monoclinic HfO2 (space group #14), Ca–N complex (Ca_Hf–N_O), charge +1, spin 1, on the O site with 3 Hf at a mean 2.08 Å, about C1 symmetry, nucleus: Ca with 6 O at 2.14 to 2.43 Å and 1 N at 2.37 Å, part of the defect, 2.37 Å from the atom with the most spin | DD-PBE0 on HSE06 geometries (remark: the isotropic part lacks core polarization) | A_iso(⁴³Ca): 0.08 MHz | anisotropic ⁴³Ca hyperfine constant b (A∥ = a + 2b): -0.91 MHz